A neutral vacancy on the sulfur sublattice in a sheet of ordered In0.5Ga0.5S0.5Se0.5 (pure-element reservoirs, 36-atom supercell) was studied in GGA-PBEsol, where its energy of formation equals 2.14 eV.

Within GGA-PBEsol, a neutral Co vacancy in a sheet of CoCrS2Br2 (36-atom cell, from the pure elements) is found to have an energy of formation of 1.89 eV.

Within PET-OMAD-S (machine-learned potential), a neutral vacancy on the antimony sublattice in triclinic PtRuNa4Sb4 (P-1, No. 2) (pure-element reservoirs, 30-atom supercell) is found to have an energy of formation of 1.38 eV.

A neutral silicon antisite on the iridium site in rhombohedral Co3IrGeSi3 (R3, No. 146) (pure-element reservoirs, 32-atom supercell) was studied in LDA (remark: doubtful: it includes the strain energy of another functional's geometry), where its energy of formation equals 3.04 eV.

A neutral nitrogen self-interstitial in zinc-blende GaN (F-43m, No. 216) (supercell size: 32 atoms, chemical potential limit: N-rich) was studied in PBE+D3(BJ) (remark: doubtful: it includes the strain energy of another functional's geometry), where its energy of formation equals 5.13 eV.

Within GGA-PBEsol, neutral oxygen at an interstitial site in trigonal Al2InN3 (P3m1, No. 156) (pure-element reservoirs, 36-atom supercell) is found to have an energy of formation of 0.28 eV.

Within PBEsol+D3(BJ), a neutral arsenic antisite on the antimony site (site 1 of 2) in monoclinic ordered InAs0.6Sb0.4 (Cm, No. 8) (pure-element reservoirs, 30-atom supercell) (remark: doubtful: it includes the strain energy of another functional's geometry) is found to have an energy of formation of -0.20 eV.

A neutral Mo vacancy (site 2 of 2) in WMo3N4 (P-3m1) (32-atom cell, from the pure elements) was studied in PET-OMAD-S (machine-learned potential), where its energy of formation equals 0.20 eV.

Within LDA, a neutral vacancy on the niobium sublattice in a sheet of NbSe2 (supercell size: 36 atoms, chemical potential limit: Nb-rich) (remark: doubtful: it includes the strain energy of another functional's geometry) is found to have an energy of formation of 5.16 eV.

Within PBE+D3(BJ), a neutral vacancy on the arsenic sublattice in CuPt-ordered GaAs0.5Sb0.5 (pure-element reservoirs, 28-atom supercell) (remark: doubtful: it includes the strain energy of another functional's geometry) is found to have an energy of formation of 2.61 eV.

Within GGA-PBEsol, a neutral vacancy on the cadmium sublattice (next to 3 S and 1 Te) in monoclinic ordered Cd0.5Mg0.25Zn0.25S0.75Te0.25 (Pm, No. 6) (pure-element reservoirs, 32-atom supercell) (remark: doubtful) is found to have an energy of formation of 3.34 eV.

A neutral vacancy on the oxygen sublattice (site 4 of 4) in rhombohedral Zn5MgO6 (R3, No. 146) (pure-element reservoirs, 24-atom supercell) was studied in PBE+D3(BJ) (remark: doubtful: it includes the strain energy of another functional's geometry), where its energy of formation equals 4.07 eV.

A neutral gallium self-interstitial in rhombohedral GaP (R-3m, No. 166) (supercell size: 28 atoms, chemical potential limit: Ga-rich) was studied in PET-MAD-S 1.6+D3(BJ) (machine-learned potential), where its energy of formation equals 2.91 eV.

Within LDA, a neutral indium antisite on the arsenic site (site 1 of 5) in orthorhombic ordered In0.375Ga0.625As (Amm2, No. 38) (pure-element reservoirs, 32-atom supercell) is found to have an energy of formation of 1.99 eV.

Within SevenNet-l3i5 (machine-learned potential), a neutral vacancy on the hydrogen sublattice in tetragonal BaHCl (P4/nmm, No. 129) (pure-element reservoirs, 24-atom supercell) is found to have an energy of formation of 0.45 eV.

Within MACE-MPA-0 (machine-learned potential), a neutral vacancy on the oxygen sublattice in rutile-type SiO2 (supercell size: 24 atoms, chemical potential limit: O-rich) is found to have an energy of formation of 7.53 eV.